Calculated properties

Calculations on platinum diffusing interstitially in sinoite (disilicon dinitride oxide) (path: the lowest for long-range travel along one line, charge 0) with PBEsol (remark: a rival form or path lies close; not checked against measurements) yield a migration volume (positive if pressure raises the barrier) of 1.9 Å³, a slope of the migration barrier with tensile biaxial strain in the (001) plane of -32 meV/% and a slope of the migration barrier with tensile strain under uniaxial stress along [100] of 11 meV/%.
Calculations on diffusion of the Ga_Ni-V_Ni complex in fcc nickel (path: the lowest for long-range travel) with PBEsol (remark: the same calculation in RPBE missed its lab check) yield a migration volume (positive if pressure raises the barrier) of 1.6 Å³, a slope of the migration barrier with tensile biaxial strain in the (111) plane of -33 meV/%, a slope of the migration barrier with tensile strain under uniaxial stress along [100] (minimum over orientations) of -87 meV/% and a slope of the migration barrier with tensile strain under uniaxial stress along [100] (maximum over orientations) of 41 meV/%.
With PBEsol, we obtain for nitrogen diffusing interstitially in zircon-type ZrSiO4 (path: the lowest for long-range travel, charge -3) (remark: a rival form or path lies close; not checked against measurements) a migration volume (positive if pressure raises the barrier) of -5.0 Å³, a slope of the migration barrier with tensile biaxial strain in the (001) plane of 129 meV/%, a slope of the migration barrier with tensile strain under uniaxial stress along [100] (minimum over orientations) of 58 meV/% and a slope of the migration barrier with tensile strain under uniaxial stress along [100] (maximum over orientations) of 64 meV/%.
Calculations on Sn migration by the vacancy mechanism in CaF2 (Fm-3m) (path: the lowest for long-range travel, on Ca's site, paired with a vacancy of Ca, charge 0) with r2SCAN (remark: a rival form or path lies close; not checked against measurements) yield a migration volume (positive if pressure raises the barrier) of 16.4 Å³, a slope of the migration barrier with tensile biaxial strain in the (001) plane (minimum over orientations) of -190 meV/%, a slope of the migration barrier with tensile biaxial strain in the (001) plane (maximum over orientations) of -42 meV/%, a slope of the migration barrier with tensile strain under uniaxial stress along [110] (minimum over orientations) of -92 meV/% and a slope of the migration barrier with tensile strain under uniaxial stress along [110] (maximum over orientations) of 70 meV/%.
With HSE06, we obtain for diffusion of the Ca_Sc-V_Sc complex in bixbyite scandia (path: the lowest for long-range travel, charge -4) (remark: the pair may not be bound; a rival form or path lies close; not checked against measurements) a migration volume (positive if pressure raises the barrier) of 1.0 Å³, a slope of the migration barrier with tensile biaxial strain in the (001) plane (minimum over orientations) of -87 meV/%, a slope of the migration barrier with tensile biaxial strain in the (001) plane (maximum over orientations) of 51 meV/%, a slope of the migration barrier with tensile strain under uniaxial stress along [110] (minimum over orientations) of -63 meV/% and a slope of the migration barrier with tensile strain under uniaxial stress along [110] (maximum over orientations) of 101 meV/%.